LDA run on B₂Co₂LaNi₆Y (P6/mmm), compare: mixture finished: volume V calculated within the local density approximation (LDA) = 11.86 A^3/atom, LDA-calculated formation enthalpy ΔH_f at 0 K = -0.411 eV atom⁻¹, LDA max. site moment = 1.04 Bohr magnetons
LDA run on Fe₁₀Ge₂Y (Immm), compare: mixture finished: volume V calculated within the local density approximation (LDA) = 11.92 A^3/atom, LDA-calculated formation enthalpy ΔH_f at 0 K = -0.069 eV atom⁻¹, LDA max. site moment = 2.01 Bohr magnetons